triclinic intermetallic Ag$_{40}$Au$_{15}$Al (P1) by DFT-PBEsol => shear modulus 36 GPa, Young's modulus 99 GPa